Computed values

compound  symmetry  system  theory  result
Cd2ZnBr6  #164  -  GLLB-SC  me* 0.31 m₀
Ir4Ni4Ge3Si5  #6  -  PBEsol  length of lattice vector a 5.938 Å; length of lattice vector b 3.443 Å; unit cell dimension c 10.62 Å; density 10.42 g/cm3; average nearest-neighbour interatomic distance 2.354 Å; β (conventional cell) 90.05 °
Sb2OS2  -  two-dimensional (2D) nanosheet, uniaxial strain εyy = +2.4%, y in-plane and ⊥ shortest lattice vector  LDA  calculated E_gap 1.90 eV
HgSnSeTe  #187  -  r2SCAN+D3(BJ)  density 6.043 g/cm3; average nearest-neighbour interatomic distance 2.776 Å; length of lattice vector a 4.448 Å; unit cell dimension c 16.86 Å; ⟨d⟩ from the Hg site to its 3 NNs 2.704 Å